Computed values

reaction Ru(PhEt)(chd)* + O* → Ru(cyclo[C(CH2CH2)CHCHCHCHCH])(chd)* + OH* on Ru(10-15), PhEt: ethylbenzene, chd: 1,3-cyclohexadiene
functional: harmonic transition-state theory on rev-vdW-DF2
remark: this method missed its lab check on barriers; a bond is so stretched that an adsorbate may be little more than its pieces; an adsorbate's ring lies on the surface, and has nearly left its metal
log10 of the forward rate constant in site⁻¹ s⁻¹ at 200 °C and unit coverages: -4.6
log10 of the forward rate constant in site⁻¹ s⁻¹ at 300 °C and unit coverages: -1.8
log10 of the forward rate constant in site⁻¹ s⁻¹ at 400 °C and unit coverages: 0.2

monoclinic gallium(III) oxide, palladium atom occupying a gallium lattice site, charge -1, spin 1, on the Ga site with 6 O at a mean 2.00 Å, about Cs symmetry, nucleus: O with 2 Ga at 1.79 Å and 1 Pd at 2.12 Å, 2.12 Å from the atom with the most spin
functional: DD-PBE0 on HSE06 geometries
¹⁷O A_iso: -47.3 MHz
¹⁷O anisotropic hfi parameter (A∥ − a)/2: -5.93 MHz
nuclear quadrupole coupling constant of ¹⁷O: 6.62 MHz
spin density integrated over the atom's Voronoi cell: 0.070 electrons

amorphous Ga-Zn oxide (Ga:Zn = 2:1), Ga atom (bonded to 4 O; 3.53 Å from the defect) at an O vacancy holding one H (charge -1; as H on metal; the missing O was bonded to 3 Ga; nearest metals Ga at 1.5 Å, Ga at 2.0 Å, Zn at 2.7 Å, Ga at 2.8 Å and Zn at 3.4 Å)
functional: r2SCAN meta-GGA
remark: not checked against measurements; a learned potential made the glass; metals trap two of the electrons; without the cell's charged background, about 0.2 eV higher per unit of positive charge; with the core hole its sign may differ
ΔE_B(Ga 1s, initial state) with respect to the pristine-film Ga average: -0.42 eV
change in the atom's initial-state Ga 1s binding energy on introducing the defect: -0.20 eV

gallium nitride, complex of a lithium atom occupying a gallium lattice site and an arsenic atom occupying a nitrogen lattice site, charge -1, spin 1/2, about C3v symmetry, nucleus: Ga with 3 N at 1.93 to 1.95 Å and 1 As at 2.30 Å, 2.3 Å from the atom with the most spin, mean of 3 alike
functional: r²SCAN on HSE06 geometries
remark: the isotropic part lacks core polarization; in a test radical the isotropic part was over 25% off the all-electron value
gallium-69 contact hyperfine constant: -6.06 MHz
dipolar hyperfine coupling T(⁶⁹Ga) (A∥ = A_iso + 2T): 6.68 MHz

baddeleyite-type hafnia, complex of a zirconium atom occupying a hafnium lattice site and a magnesium atom occupying a hafnium lattice site, charge -1, spin 1/2, about C1 symmetry, nucleus: O with 1 Zr at 1.97 Å, 1 Mg at 2.02 Å and 1 Hf at 2.07 Å, 2.77 Å from the atom with the most spin
functional: DD-PBE0 on HSE06 geometries
remark: this charge is never the stable one
¹⁷O A_iso: -4.97 MHz
¹⁷O anisotropic hfi parameter (A∥ − a)/2: -4.06 MHz
nuclear quadrupole coupling constant of ¹⁷O: 0.82 MHz
spin density integrated over the atom's Voronoi cell: 0.022 electrons

amorphous Si3N4 surface bearing 4.3 fluorine atoms and 4.3 NH groups per square nanometer, etch step (*N)2SiF2 + H(g) → (*N)SiHF2 + *N• (H• breaking the Si-N back bond, from the Si side; once the site has reacted with 1 HF), initial bond lengths of one Si at the site: Si–F 1.58, 1.58 Å and Si–N 1.72, 1.74 Å, 1.74 Å bond cleaved, 1.16 nm² cell
functional: r²SCAN+rVV10
remark: its edge-sharing tetrahedra may be unusually reactive; one patch of a glass that a learned potential made; one site of one small amorphous model; the surface is metastable, as it has a lower form
Si–H distance of the newly created bond at the product geometry: 1.46 Å

In-Ga-Zn oxide (amorphous, 1:3:2 metal atomic ratio), Ga atom (with a share of the trapped electrons; neighbours O at 1.85, 2.01 and 2.08 Å; nearest metal Zn at 2.57 Å; 1.59 Å from the defect) at an O vacancy with one H 2.1 Å away (charge -1; as H on metal; the missing O was bonded to 1 In, 1 Ga and 1 Zn; the metals nearest to the vacant site are Zn at 1.5 Å, Ga at 1.6 Å, In at 2.4 Å, Ga at 3.1 Å and Zn at 3.3 Å)
functional: HSE06 on r²SCAN geometries
remark: such values missed their lab check; a learned potential made the glass; the structure isn't a minimum in HSE06; metals trap two of the electrons, and in HSE06 such forms are almost never as stable as charge +1
gallium-71 quadrupolar coupling C_Q: -30.0 MHz
EFG asymmetry parameter η: 0.59

initially clean MgO(100) in which O is replaced by 2 F, 8.5 per square nanometre, recoil ejection of MgF from the surface, kick along the outward normal to the group MgF as a whole with ligands that it shared with its neighbours, which has 3 Mg-F, 1 Mg-O and 1 F-Mg bonds to the surface and whose Mg is outermost, 1.41 nm² cell at 0 K
functional: r2SCAN meta-GGA
mean d_Mg-F to the surface prior to the kick: 2.03 Å
Mg–O distance (bond to the surface, before recoil): 2.04 Å
F–Mg distance (bond to the surface, before recoil): 1.90 Å
intra-group Mg-F bond length in the unkicked structure: 1.89 Å
net Bader charge on the group before the kick: 0.86 e
pre-recoil Bader charge Q_B of the Mg that receives the kick: 1.71 e

TaN [P-6m2], free-standing 1.3 nm thick (0001) film, 9 atomic layers, both faces Ta-terminated, with 6.7 Cl atoms/nm² adsorbed in an ordered layer on the top face
functional: RPBE on rescaled r²SCAN geometries
remark: not checked against measurements; the adsorbed atoms are so close that they probably repel and overlap
[E(slab + n Cl) − E(slab) − (n/2) E(Cl2)]/n without ZPE: -2.85 eV

Ti(0001) (clean surface), ordered monolayer of the thiol C4H10S (R-SH → RS* + ½ H2, R = butyl)
functional: optB88-vdW on rev-vdW-DF2 geometries
remark: not checked against measurements; r2SCAN+rVV10's magnetism here may be an artefact; a small difference, which magnifies errors; at one density or more, without spin, though the layer may be magnetic
incremental reaction energy per added molecule (3.85 → 4.49 nm⁻², negative if exothermic): -2.1 eV
incremental reaction energy per added molecule (4.49 → 5.39 nm⁻², negative if exothermic): -3.7 eV

Si(110):H (1 H per top Si), etch step (*Si)(*SiH)2Si• + FNO(g) → (*Si)(*SiH)2SiF + NO(g) (the dangling bond taking F from FNO), cell area 1.25 nm²
functional: HSE06-D3(BJ)//r²SCAN+rVV10 with a CCSD(T) cluster correction
remark: this method missed its lab check on barriers; other bonds change too; semilocal DFT tends to lower or remove radicals' barriers
ΔE_TS vs. isolated reactants: -0.84 eV

melt-quenched amorphous InGaZnO4 (quench rate 270 K/ps), O atom (bonded to 3 In and 1 Zn; to 4 In and 1 Zn without the defect; 3.64 Å from the defect) at interstitial H (charge -1; as a hydroxyl; nearest metals Zn at 2.3 Å, Zn at 2.4 Å, In at 3.0 Å, Ga at 3.0 Å and In at 3.0 Å)
functional: HSE06 on r²SCAN geometries
remark: such values missed their lab check; a learned potential made the glass; metals trap two of the electrons, and in HSE06 such forms are almost never as stable as charge +1
¹⁷O quadrupole coupling C_Q (eQV_zz/h): 4.42 MHz